a learned potential, on a structure that the potential relaxed and DFT didn't predicts that Y5Co3 (Cmcm) has a V_MLIP (MLIP-relaxed geometry, not DFT-relaxed) of 22.85 A^3/atom, an E_f (MLIP energy and geometry, not DFT-relaxed) of -0.155 eV per atom and a MLP-predicted formation energy with respect to competing phases for a structure relaxed by the MLP only, without DFT of 12 meV per atom.